Calculated properties

The reaction In-O + H2O → In-OH + H-O of one molecule with one In-O bond in amorphous phase of InGaZnO4 (at one 2.12 Å bond chosen for a low-lying TS, where the attacked In has 6 O neighbors and the leaving O has 1 Zn and 2 In, at 116° and 138° to the bond) was studied in PBE0-D3(BJ) on r2SCAN+rVV10 geometries (remark: barely checked against measurements; a learned potential made the glass; other bonds change too; probably about 0.2 eV too low, to judge by coupled cluster on molecules; the search is unsure in glasses with a metal; includes the molecule's move from another atom, where it may react more easily; the attacked bond doesn't fully break), where its activation barrier (from the molecule's lowest state beside the bond) equals 0.13 eV.
Within PBEsol, layered hexagonal (held flat) AlN with Gd on 16.7% of the cation sites (clamped to the wurtzite phase's (0001) plane at -2% biaxial strain, one quasi-random Al40Gd8N48 cell) (remark: not checked against measurements) is found to have an energy relative to the wurtzite film of 517.4 meV per formula unit.
HfI4 adsorbed on a full inhibitor layer of bis(dimethylamino)dimethylsilane (bound by SiMe2(NMe2)2 + H* → SiC4H12N* + C2H7N; 1.7 per nm²), less one molecule per cell, on a-HfO2 (6.7 OH/nm²) (cell footprint 1.19 nm²) was studied in rev-vdW-DF2//r2SCAN+rVV10 (remark: not checked against measurements; one patch of a glass that a learned potential made), where its molecular adsorption energy (negative if bound) equals -1.06 eV.
Within r2SCAN, Ru at the Σ5 (210)[001] symmetric tilt grain boundary of Cu (fcc) (substitutional at Cu site, 7.0 solute atoms/nm²) (remark: the functionals differ on the solute's moment) is found to have a magnetic moment of the Ru solute of 1.27 μB.
the gas-phase ion-pair formation e⁻ + Ru(CO)4(thf) → Ru(CO)4⁻ + THF⁺ + e⁻ (thf: tetrahydrofuran) was studied in ωB97M-V//ωB97X-D3(BJ) (remark: not checked against measurements), where its thermochemical threshold energy at 0 K equals 8.18 eV.
Within DD-r2SCAN, an As–vacancy defect pair (AsSi–VC) in 4H-silicon carbide (P63mc) (hh configuration (C at an h site, Si at an h site), magnetic moment 0 μB in charge state +1 and 1 μB in charge state 0) is found to have a transition level above valence band (+1/0) of 2.14 eV and a transition level below conduction band (+1/0) of 1.36 eV.
Within ωB97M-V//ωB97X-D3(BJ), the splitting of a free TaOBr molecule into neutral TaBr and O fragments (remark: not checked against measurements; a ground state's spin is unsure) is found to have a bond dissociation energy at 0 K of 7.73 eV.
Within r2SCAN, the bcc W symmetric tilt GB (Σ = 33, boundary plane (441), rotation axis [1-10]) is found to have a radius of the largest interstitial hole, to the nearest nucleus of 2.14 Å.